compound	space group	method	result
SnZn5Ba2	Cmcm	DFT-r2SCAN	DOS(E_F) (with SOC) 0.59 per eV per atom
In7Au4Mg3	C2/m	DFT-r2SCAN	DOS(E_F) (with SOC) 0.33 per eV per atom
Ti3CoTe6	R-3	DFT-r2SCAN	DOS(E_F) (with SOC) 0.51 per eV per atom
In3Ir2La2	C2/m	DFT-r2SCAN	DOS(E_F) (with SOC) 0.54 per eV per atom
AuRhV2	P4/mmm	DFT-r2SCAN	DOS(E_F) (with SOC) 0.85 per eV per atom
NpPb2K3Se6	C2/m	r2SCAN+rVV10	DOS(E_F) (with SOC) 0.31 per eV per atom
GaIrCa	Imma	DFT-r2SCAN	DOS(E_F) (with SOC) 0.50 per eV per atom
InPt3Pd12	P4/mmm	DFT-r2SCAN	DOS(E_F) (with SOC) 1.36 per eV per atom
ZnCu2Pt3	P-3m1	DFT-r2SCAN	DOS(E_F) (with SOC) 0.29 per eV per atom; atomisation energy per atom including spin-orbit effects 4.42 eV per atom
MnHf2	C2/m	DFT-r2SCAN	DOS(E_F) (with SOC) 0.70 per eV per atom; atomisation energy per atom including spin-orbit effects 5.11 eV per atom
Cu2Pd2Sb	R-3m	DFT-r2SCAN	DOS(E_F) (with SOC) 0.35 per eV per atom
YbTlSe2	R-3m	r2SCAN+rVV10	DOS(E_F) (with SOC) 0.83 per eV per atom